When Pb3CdSe4 (I4/mmm, tetragonal) (ordered I4mm structure) is calculated with PBEsol, the average DOS within approximately ±0.4 eV of the Fermi level is 0.099 states/eV per atom and the configurational energy (P4/mmm ordering taken as zero) is 1.681 meV per atom.

We ran rMS-RPBEl on NpB2 (P6/mmm, hexagonal) and found that its average DOS within approximately ±0.4 eV of the Fermi level is 0.983 states/eV per atom and its maximum local spin moment is 1.789 μ_B.

When Ni5Cu7 (Cmmm, orthorhombic) is calculated with LDA, the average DOS within approximately ±0.4 eV of the Fermi level is 0.971 states/eV per atom, the spin polarization around the Fermi energy is -13.59 % and the maximum local spin moment is 0.196 μ_B.

We ran MS0 on MoCo2Al (Fm-3m) (spins up-down-up-down) (remark: doubtful) and found that its average DOS within approximately ±0.4 eV of the Fermi level is 0.499 states/eV per atom.

We ran MS-B86bl on Mg4Pd2GaAl (P-6m2, hexagonal) (remark: doubtful: the k-mesh, or the interpolation on it, may be too coarse) and found that its average DOS within approximately ±0.4 eV of the Fermi level is 0.287 states/eV per atom.

When HfFe2Pd9 (P4/mmm, tetragonal) ((110)-plane biaxial strain: +1%) is calculated with r2SCAN, the average DOS within approximately ±0.4 eV of the Fermi level is 0.618 states/eV per atom, the spin polarization around the Fermi energy is -29.90 % and the maximum local spin moment is 3.560 μ_B.

We ran HSE06 on K2TaAlO6 (P4/mmm, tetragonal) (P4/mmm ordered phase, 33% dissimilar pairs) (remark: doubtful) and found that its average DOS within approximately ±0.4 eV of the Fermi level is 0.407 states/eV per atom.

We ran rev-vdW-DF2 on TaMo3Se6Te2 (Cm) (+2% uniaxial strain along [100]) and found that its average DOS within approximately ±0.4 eV of the Fermi level is 0.391 states/eV per atom.

When Rh4IrPtAl6 (P4/mmm) is calculated with LDA, the average DOS within approximately ±0.4 eV of the Fermi level is 0.313 states/eV per atom.

We ran HSE06 on Ti7W6O30 (P3, trigonal) and found that its average DOS within approximately ±0.4 eV of the Fermi level is 0.182 states/eV per atom.

When Ti6NbAl5 (P2/m) (at 4 GPa) is calculated with WC, the average DOS within approximately ±0.4 eV of the Fermi level is 0.816 states/eV per atom.

We ran PBEsol on CMn2 (C2/m, monoclinic) (up-down-up-down spin configuration) and found that its average DOS within approximately ±0.4 eV of the Fermi level is 1.105 states/eV per atom, its maximum local spin moment is 1.463 μ_B and its E − E(FM start) is 42.16 meV per Mn atom.

We ran HSE06 on Y4CuO7 (C2/m, monoclinic) and found that its average DOS within approximately ±0.4 eV of the Fermi level is 0.046 states/eV per atom.

When Mo3IrPtAl3 (P3, trigonal) (P3 ordered phase, 50% dissimilar pairs) is calculated with HSE06, the average DOS within approximately ±0.4 eV of the Fermi level is 0.603 states/eV per atom.

We ran PBEsol on CoPt3Al12 (P4/mmm, tetragonal) ((001)-plane biaxial strain: -2.25%) and found that its average DOS within approximately ±0.4 eV of the Fermi level is 0.406 states/eV per atom and its ⟨σ_∥⟩ (tension positive) is -6.802 GPa.

When Al3B4N5As2 (Imm2, orthorhombic) is calculated with AM05, the average DOS within approximately ±0.4 eV of the Fermi level is 0.108 states/eV per atom.